According to r²SCAN+rVV10, a 4-atom Zn nanocluster on W(110) with O occupying threefold hollows in a (2×1) superstructure at 50% of a monolayer (lowest-energy 3D or upright configuration) has a shortest intracluster Zn–Zn distance of 2.40 angstrom, a minimum distance to surface O atoms of 2.09 angstrom, a sum of the Bader charges of the cluster atoms of 0.80 e, a total Hirshfeld spin moment of the cluster of 0.0 Bohr magnetons and a cluster–substrate binding energy excluding the relaxation of the detached cluster (positive = bound) of 4.95 eV.